Simulation summary

## hcp In, relaxed from Cmcm
RPA@r2SCAN results
energy relative to the I4/mmm structure: 14.99 meV/atom